r²SCAN+rVV10 gives SnCs2S3 in #12 a magnetic moment per atom of 0.00 Bohr magnetons per atom. HSE06 with spin-orbit coupling where it matters, averaged at 300 K, over all directions predicts that SnPb4TeS4 in #160 has an average hole effective mass (HSE06) of 0.11 mₑ.